First-principles data

According to r2SCAN meta-GGA, Y₅Sc₃Bi₆As₂ (R3̄m) has a volume of 28 Å³ per atom.
According to GAM, Li3Sc3Pd2PtSi3 (Imm2) has a mean electron effective mass of 0.87 electron masses.
At the r2SCAN+rVV10 level, Sr4Al5La (P4/mmm) shows a formation energy of -0.2 eV per atom.
According to SevenNet-0+D3(BJ) (machine-learned potential), C₂H₆Cl₅TaS (Cmc2₁) has a formation energy of -0.8 eV per atom.
According to TM, Al (Im3̄m) (at 5 GPa) has a density of states within about 0.2 eV of the Fermi level of 0.396 states/eV per atom and a mean Fermi velocity of 15.74 10⁵ m/s.
According to r2SCAN meta-GGA, Al₂Ti₂O₇ (C2/c) (at 12 GPa) has a mean electron effective mass of 1.99 electron masses.
According to SCAN, Nb3Co2NiSi3 (P3m1) (+2% uniaxial strain along [0001]) has a reflectance at 589 nm of 49.11 %, a refractive index at 589 nm of 4.815, an extinction coefficient at 589 nm of 2.008, a refractive index at 193 nm of 1.515 and an extinction coefficient at 193 nm of 2.613.
According to HSE06 hybrid DFT, NaNbO₃ (P4mm) (+1.8% shear strain between [001] and [110]) has a mean electron effective mass of 0.47 electron masses.
At the rev-vdW-DF2 level, AgNCO (Cmcm) (at 4 GPa) shows a volume of 13 Å³ per atom.
According to r2SCAN meta-GGA, TiMnIrRu (P4₂/mmc) has a formation energy of -0.7 eV per atom.
According to GGA-PBEsol, Mg₂SbAs₃ (Cmc2₁) (at 0.5 GPa) has a hole mass (harmonic mean over directions) of 0.264 m_e.
At the GGA-PBEsol level, SrCaPd₂Ga₄Si₂ (C2) shows a volume of 18 Å³ per atom.